Relaxed structures from a DFT study of an ordered monolayer of the silanetriol C6H8O3Si (O-H* + R-Si(OH)3 → O-Si(OH)2R* + H2O, R = phenyl) on α-quartz SiO2(10-10) with 7.6 vicinal silanols per nm²; 3.82 molecules per nm², 2 per cell

They can include metastable forms, forms that only their symmetry keeps from distorting, and reference structures, such as a clean host or a free molecule. Many lattices were held, and may come from another functional. Learned potentials proposed many of the starting structures, and made any amorphous part.

A slab (12 C, 20 H, 32 O and 14 Si atoms), relaxed in rev-vdW-DF2 with the first 20 atoms held:
78
Lattice="8.5219 -4.7064 0 2.5992 4.7064 0 0 0 36" pbc="T T F"
O 6.531 -0.913 1
O 2.27 1.44 1
H 5.587 -0.726 1.058
H 9.506 0.821 1.15
H 1.326 1.627 1.058
H 5.245 3.174 1.15
O 7.555 -3.343 1.607
O 3.294 -0.99 1.607
Si 7.105 -1.877 2.166
Si 2.844 0.477 2.166
O 8.5 -1.284 2.729
O 4.239 1.069 2.729
O 5.997 -1.949 3.334
O 1.736 0.404 3.334
O 6.589 1.14 3.897
O 2.328 3.493 3.897
Si 9.266 -1.023 4.123
Si 5.005 1.331 4.123
Si 5.403 -2.984 4.425
Si 1.142 -0.631 4.425
O 9.025 0.492 4.66
O 4.764 2.846 4.66
O 8.736 -2.066 5.257
O 4.474 0.288 5.257
O 5.164 -2.211 5.834
O 0.903 0.142 5.834
Si 9.28 -3.054 6.428
Si 5.017 -0.701 6.428
O 6.486 -0.248 6.959
O 2.227 2.104 6.959
O 8.215 -3.038 7.67
O 3.953 -0.685 7.669
O 8.925 -0.182 7.935
O 4.665 2.17 7.94
Si 7.36 0.094 8.282
Si 3.098 2.446 8.283
Si 10.269 0.447 8.604
O 7.186 1.678 8.648
Si 6.009 2.801 8.607
O 2.923 4.03 8.646
O 6.985 -0.763 9.628
O 2.723 1.59 9.631
O 7.324 -3.803 10.135
O 3.067 -1.447 10.138
H 6.293 -0.331 10.208
H 2.028 2.021 10.209
H 8.526 -1.486 10.605
H 4.264 0.874 10.611
H 5.674 -2.735 10.667
H 1.415 -0.388 10.671
O 9.128 -2.132 11.053
O 4.867 0.227 11.057
Si 8.372 -3.576 11.43
Si 4.115 -1.217 11.433
O 5.22 -2.41 11.471
O 0.952 -0.065 11.471
C 7.587 -3.553 13.1
C 3.325 -1.204 13.101
H 7.329 -1.4 13.206
H 3.046 0.946 13.219
H 10.338 -0.996 13.336
H 6.096 1.353 13.326
C 7.194 -2.355 13.721
C 2.914 -0.014 13.726
C 10.022 -0.056 13.798
C 5.765 2.286 13.79
C 6.627 -2.367 14.995
C 2.331 -0.041 14.992
C 9.462 -0.068 15.077
C 5.189 2.26 15.062
H 6.312 -1.429 15.459
H 1.998 0.891 15.458
H 9.332 -1.017 15.603
H 5.062 1.307 15.58
C 9.057 1.128 15.672
C 4.763 3.448 15.659
H 4.297 3.427 16.648
H 8.606 1.119 16.668

A slab (12 C, 20 H, 32 O and 14 Si atoms), relaxed in rev-vdW-DF2 with the first 20 atoms held:
78
Lattice="-1.6618 7.0596 0 -6.8601 -2.3532 0 0 0 36" pbc="T T F"
O -4.59 -0.913 1
O -1.991 3.794 1
H -5.534 -0.726 1.058
H -1.615 0.821 1.15
H -5.876 3.174 1.15
H -2.935 3.98 1.058
O -0.967 1.363 1.607
O -5.228 3.716 1.607
Si -1.417 2.83 2.166
Si -5.678 5.183 2.166
O -6.882 1.069 2.729
O -4.283 5.776 2.729
O -2.525 2.757 3.334
O -6.786 5.111 3.334
O -4.532 1.14 3.897
O -1.933 5.846 3.897
Si -6.116 1.33 4.123
Si -3.517 6.037 4.123
Si -3.119 1.722 4.425
Si -7.38 4.076 4.425
O -2.096 0.492 4.658
O -6.357 2.846 4.658
O -6.646 0.288 5.257
O -4.046 4.994 5.257
O -3.358 2.497 5.832
O -7.619 4.85 5.833
Si -6.099 -0.699 6.428
Si -3.499 4.007 6.428
O -2.026 4.457 6.95
O -4.626 -0.249 6.95
O -7.158 -0.682 7.674
O -4.558 4.025 7.674
O -2.185 -0.183 7.927
O -6.446 2.171 7.928
Si -3.751 0.094 8.273
Si -1.152 4.801 8.273
Si -0.843 0.443 8.601
O -3.924 1.678 8.635
Si -5.103 2.797 8.602
O -8.185 4.032 8.634
O -4.128 -0.759 9.62
O -1.529 3.948 9.62
O -1.19 0.887 10.136
O -5.45 3.243 10.137
H -4.822 -0.323 10.197
H -2.221 4.385 10.198
H -6.861 0.878 10.6
H -2.764 2.073 10.627
H -7.022 4.424 10.629
H -4.26 5.588 10.602
O -6.247 0.232 11.03
O -3.646 4.941 11.032
Si -6.996 -1.216 11.417
O -3.235 2.355 11.437
Si -4.395 3.494 11.417
O -7.497 4.705 11.437
H -2.721 0.042 12.634
H -6.969 2.377 12.634
C -0.91 1.147 13.093
C -5.171 3.503 13.093
C -2.131 0.531 13.412
C -6.386 2.874 13.412
H -6.085 -0.097 13.902
H -3.501 4.635 13.902
C -7.038 -0.589 14.124
C -4.448 4.133 14.123
C -2.623 0.558 14.717
C -6.879 2.899 14.716
H -3.582 0.088 14.944
H -7.834 2.418 14.942
C -0.662 1.779 15.434
C -4.933 4.144 15.433
C -1.889 1.183 15.729
C -6.154 3.535 15.727
H -6.943 -0.084 16.22
H -4.361 4.644 16.218
H -2.28 1.209 16.749
H -6.547 3.559 16.747

A slab (8 H, 28 O and 12 Si atoms), relaxed in rev-vdW-DF2 with the first 20 atoms held:
48
Lattice="-1.6618 7.0596 0 -6.8601 -2.3532 0 0 0 36" pbc="T T F"
O -4.59 -0.913 1
O -1.991 3.794 1
H -5.534 -0.726 1.058
H -1.615 0.821 1.15
H -5.876 3.174 1.15
H -2.935 3.98 1.058
O -0.967 1.363 1.607
O -5.228 3.716 1.607
Si -1.417 2.83 2.166
Si -5.678 5.183 2.166
O -6.882 1.069 2.729
O -4.283 5.776 2.729
O -2.525 2.757 3.334
O -6.786 5.111 3.334
O -4.532 1.14 3.897
O -1.933 5.846 3.897
Si -6.116 1.331 4.123
Si -3.517 6.037 4.123
Si -3.119 1.723 4.425
Si -7.38 4.076 4.425
O -2.098 0.49 4.663
O -6.359 2.843 4.664
O -6.682 0.288 5.237
O -4.082 4.995 5.238
O -3.324 2.502 5.836
O -7.585 4.856 5.836
Si -6.279 -0.732 6.434
Si -3.681 3.973 6.435
O -4.959 -0.16 7.206
O -2.36 4.544 7.208
O -0.701 1.491 7.427
O -4.964 3.842 7.426
O -2.598 -0.093 8.48
O -6.86 2.261 8.486
Si -4.195 0.187 8.6
Si -1.597 4.893 8.602
Si -1.144 0.617 8.736
Si -5.405 2.969 8.737
O -4.341 1.761 8.963
O -1.742 6.469 8.962
O -4.772 -0.754 9.825
O -2.176 3.955 9.828
H -5.723 -0.695 10.077
O -0.99 1.536 10.073
H -1.452 2.417 10.094
O -5.245 3.89 10.072
H -3.129 4.012 10.075
H -5.707 4.772 10.093

A slab (12 C, 20 H, 32 O and 14 Si atoms), relaxed in rev-vdW-DF2 with the first 20 atoms held:
78
Lattice="4.261 -2.3532 0 5.1984 9.4128 0 0 0 36" pbc="T T F"
O 2.27 1.44 1
O 4.869 6.147 1
H 1.326 1.627 1.058
H 5.245 3.174 1.15
H 3.925 6.333 1.058
H 7.845 7.88 1.15
O 3.294 -0.99 1.607
O 5.894 3.716 1.607
Si 2.844 0.477 2.166
Si 5.443 5.183 2.166
O 4.239 1.069 2.729
O 6.838 5.776 2.729
O 1.736 0.404 3.334
O 4.335 5.111 3.334
O 2.328 3.493 3.897
O 4.928 8.199 3.897
Si 5.005 1.33 4.123
Si 7.604 6.037 4.123
Si 1.142 -0.631 4.425
Si 3.741 4.076 4.425
O 4.764 2.845 4.658
O 7.364 7.552 4.658
O 7.068 4.987 5.24
O 4.472 0.292 5.27
O 0.903 0.141 5.837
O 3.513 4.85 5.835
Si 5.021 -0.705 6.438
Si 7.65 4.019 6.402
O 2.245 2.122 6.919
O 4.863 6.833 6.906
O 4.008 -0.712 7.723
O 6.602 4.063 7.651
O 4.708 2.25 7.957
O 7.254 6.922 7.953
Si 3.118 2.456 8.238
Si 5.677 7.134 8.283
Si 6.078 2.854 8.601
O 2.922 4.023 8.651
Si 8.595 7.508 8.67
O 5.455 8.682 8.738
O 2.695 1.523 9.518
O 5.15 6.282 9.583
H 5.39 5.345 9.762
H 3.492 1.309 10.107
O 5.868 3.458 10.117
O 3.053 -1.456 10.2
H 1.524 1.077 10.72
H 4.942 7.569 10.974
H 3.043 3.125 11.096
O 4.706 1.363 11.158
H 4.928 0.406 11.412
Si 5.908 2.479 11.486
Si 3.778 -1.965 11.634
O 0.991 1.168 11.554
O 3.025 3.952 11.614
O 4.755 8.173 11.726
H 5.4 5.409 12.217
H 3.208 0.761 12.857
C 5.66 3.42 13.047
C 5.377 4.792 13.118
C 3.028 -1.377 13.225
C 2.932 -0.015 13.57
H 7.933 6.021 13.954
H 5.85 1.587 14.202
C 5.621 2.658 14.23
C 7.866 7.083 14.195
C 5.027 5.383 14.33
H 4.8 6.45 14.362
C 2.467 0.38 14.824
H 2.386 1.445 15.059
C 5.278 3.249 15.446
C 4.97 4.611 15.493
C 7.417 7.476 15.457
C 2.109 -0.581 15.772
H 7.14 6.716 16.192
H 5.242 2.643 16.355
H 4.68 5.075 16.44
H 1.742 -0.273 16.754

A slab (8 H, 28 O and 12 Si atoms), relaxed in rev-vdW-DF2 with the first 20 atoms held:
48
Lattice="4.261 -2.3532 0 5.1984 9.4128 0 0 0 36" pbc="T T F"
O 2.27 1.44 1
O 4.869 6.147 1
H 1.326 1.627 1.058
H 5.245 3.174 1.15
H 3.925 6.333 1.058
H 7.845 7.88 1.15
O 3.294 -0.99 1.607
O 5.893 3.716 1.607
Si 2.844 0.477 2.166
Si 5.443 5.183 2.166
O 4.239 1.069 2.729
O 6.838 5.776 2.729
O 1.736 0.404 3.334
O 4.335 5.111 3.334
O 2.328 3.493 3.897
O 4.928 8.199 3.897
Si 5.005 1.33 4.123
Si 7.604 6.037 4.123
Si 1.142 -0.631 4.425
Si 3.741 4.076 4.425
O 4.762 2.843 4.664
O 7.361 7.549 4.664
O 4.437 0.288 5.236
O 7.036 4.995 5.236
O 0.937 0.15 5.835
O 3.537 4.856 5.836
Si 4.837 -0.733 6.434
Si 7.437 3.974 6.434
O 1.892 2.196 7.211
O 4.492 6.902 7.211
O 3.55 -0.867 7.42
O 6.149 3.841 7.42
O 4.251 2.268 8.489
O 6.85 6.974 8.492
Si 2.654 2.546 8.605
Si 5.253 7.252 8.606
Si 5.707 2.977 8.736
Si 8.306 7.683 8.736
O 2.508 4.121 8.965
O 5.108 8.828 8.966
O 2.072 1.608 9.83
O 4.669 6.314 9.83
O 3.272 -0.802 10.067
H 2.805 0.077 10.091
H 1.119 1.665 10.075
O 5.87 3.904 10.066
H 5.401 4.782 10.091
H 3.716 6.374 10.077
